{"compound": "Os2Pu", "space_group": "P6_3/mmc", "method": "r²SCAN", "11 component of the elastic stiffness tensor in Voigt notation [GPa]": 300, "12 component of the elastic stiffness tensor in Voigt notation [GPa]": 205, "13 component of the elastic stiffness tensor in Voigt notation [GPa]": 170, "33 component of the elastic stiffness tensor in Voigt notation [GPa]": 294, "44 component of the elastic stiffness tensor in Voigt notation [GPa]": 32.5}
{"compound": "RuCuZn3", "space_group": "Cmcm", "method": "r²SCAN", "electric field gradient V_zz at Cu [×10²¹ V/m²]": 1.70, "(V_xx − V_yy)/V_zz at the Cu site": 0.09, "absolute value of the nuclear quadrupole coupling constant of copper [MHz]": 9.06, "highest ν_NQR(Cu) [MHz]": 4.54}